compound & space group & functional & result \\
\hline
ScGa₂Br₅ & C2/c, #15 & r²SCAN+rVV10 & effective mass of holes at 9° to the ab-plane normal 0.75 mₑ; mh* (9° from a) 5.2 mₑ; hole eff. mass (b direction) 7.3 mₑ \\
C₂H₉MnNO₇P₂ & Cc, #9 & r²SCAN+U+rVV10 & hole eff. mass (b direction) 37 mₑ \\
C₁₅H₁₆BrNO₄ & P2₁, #4 & r²SCAN+rVV10 & hole eff. mass (b direction) 6.3 mₑ; hole effective mass along the a axis 15 mₑ \\
C₃H₄N₄O & P2₁/c, #14 & r²SCAN+rVV10 & mh* (11° from a) 3.6 mₑ; effective mass of holes at 11° to the ab-plane normal 8.5 mₑ; hole eff. mass (b direction) 32 mₑ \\
C₈H₁₄N₄O₆P₂ & P1̄, #2 & r²SCAN+rVV10 & hole effective mass along the a axis 3.0 mₑ \\
Ba₃CdTi₂O₈ & P3̄m1, #164 & DFT-r2SCAN & in-plane (ab) hole effective mass 4.5 mₑ; mh* along c 4.8 mₑ \\
KTlBeBr₄ & P2₁/m, #11 & r²SCAN+rVV10 & effective mass of holes at 14° to the ab-plane normal 1.2 mₑ; hole eff. mass (b direction) 2.0 mₑ; mh* (14° from a) 2.6 mₑ \\
Cs₃Na₂SnP₃ & Cmce, #64 & r²SCAN+rVV10 & hole effective mass along the a axis 1.2 mₑ; hole eff. mass (b direction) 7.0 mₑ; mh* along c 15 mₑ \\
La₃Ga₅SiO₁₄ & P3, #143 & DFT-r2SCAN & in-plane (ab) hole effective mass 20 mₑ; mh* along c 2.7 mₑ \\
Fr₂Sr₂BiSb & P4mm, #99 & r²SCAN+rVV10 & in-plane (ab) hole effective mass 3.1 mₑ; mh* along c 0.59 mₑ \\
NbBr5 & P-1 & r²SCAN+rVV10 & mh* (9° from a) 2.2 mₑ; hole mass along an axis tilted 20° from [110] 2.5 mₑ; effective mass of holes at 3° to the ab-plane normal 9.0 mₑ \\
BaSrRu₂O₈ & R3̄, #148 & DFT-r2SCAN & in-plane (ab) hole effective mass 14 mₑ \\
Li₂BaP₂O₇ & C2/c, #15 & DFT-r2SCAN & hole mass along an axis tilted 4° from [101] 4.0 mₑ; mh* (31° from a) 6.6 mₑ \\
K₂Pt(IO₃)₆ & R3̄, #148 & DFT-r2SCAN & in-plane (ab) hole effective mass 6.3 mₑ; mh* along c 7.1 mₑ \\
Ca₃As₂F & C2/c, #15 & DFT-r2SCAN & hole eff. mass (b direction) 0.58 mₑ; hole effective mass at 32° from the normal to the bc plane 1.1 mₑ; hole mass along an axis tilted 10° from [101̄] 5.8 mₑ \\
SrFe₂O₄ & P2₁/c, #14 & r²SCAN+U & effective mass of holes at 6° to the ab-plane normal 8.6 mₑ; mh* (6° from a) 14 mₑ; hole eff. mass (b direction) 18 mₑ \\
AcScTeO₆ & P312, #149 & DFT-r2SCAN & in-plane (ab) hole effective mass 6.5 mₑ; mh* along c 3.8 mₑ \\
SrAgAlF₆ & P3̄1c, #163 & DFT-r2SCAN & in-plane (ab) hole effective mass 43 mₑ \\
stannite-type Cu₂ZnSnS₄ & - & DFT-r2SCAN & in-plane (ab) hole effective mass 0.70 mₑ; mh* along c 0.95 mₑ \\
C₁₀H₈Cl₂N₂OPb & C2, #5 & r²SCAN+rVV10 & hole eff. mass (b direction) 4.3 mₑ \\
CuHgPuO₅ & C2/c, #15 & DFT-r2SCAN & hole eff. mass (b direction) 2.4 mₑ; hole effective mass at 6° from the normal to the bc plane 4.8 mₑ; hole effective mass mh* at 6° from [001] 5.4 mₑ \\
FrCmSe₂ & R3̄m, #166 & r²SCAN+rVV10 & in-plane (ab) hole effective mass 0.63 mₑ; mh* along c 8.8 mₑ \\
Sr₃CaNp₂N₆ & C2/m, #12 & DFT-r2SCAN & effective mass of holes at 4° to the ab-plane normal 7.6 mₑ; hole eff. mass (b direction) 22 mₑ; mh* (4° from a) 41 mₑ \\
Li2TlCrF8 & Cmmm & r²SCAN+U & hole effective mass along the a axis 11 mₑ; hole eff. mass (b direction) 22 mₑ \\
SrAgScSe₃ & Pnma, #62 & DFT-r2SCAN & hole eff. mass (b direction) 0.30 mₑ; mh* along c 1.3 mₑ; hole effective mass along the a axis 1.8 mₑ \\
C₂H₄NaO₆P & P2/c, #13 & r²SCAN+rVV10 & mh* (3° from a) 6.3 mₑ; effective mass of holes at 3° to the ab-plane normal 17 mₑ; hole eff. mass (b direction) 27 mₑ \\
SrPdPtO₆ & P312, #149 & DFT-r2SCAN & in-plane (ab) hole effective mass 5.3 mₑ; mh* along c 37 mₑ \\
Bi₃(O₂)(PO₄)₃ & C2, #5 & DFT-r2SCAN & hole eff. mass (b direction) 45 mₑ \\
K₂PbCoO₄ & I4̄, #82 & r²SCAN+U & in-plane (ab) hole effective mass 1.7 mₑ; mh* along c 12 mₑ \\
AgScS₂ & R3m, #160 & DFT-r2SCAN & in-plane (ab) hole effective mass 1.5 mₑ; mh* along c 0.49 mₑ \\
Rb₂Ag₂ThSe₄ & C2/m, #12 & r²SCAN+rVV10 & hole eff. mass (b direction) 0.36 mₑ; hole effective mass along the a axis 2.3 mₑ; effective mass of holes along c* 35 mₑ \\
Cs₃LiTi₇O₁₆ & P1, #1 & DFT-r2SCAN & hole mass along an axis tilted 6° from [11̄0] 0.70 mₑ; hole mass along an axis tilted 6° from [110] 1.1 mₑ \\